Crystal, Symmetry, Theory, Modulus of the oxygen nuclear quadrupole coupling e²Qq/h [MHz], Highest O NQR frequency [MHz]
CoGeTeO6, "P-31c, No. 163", r²SCAN+U, 7.34, 2.06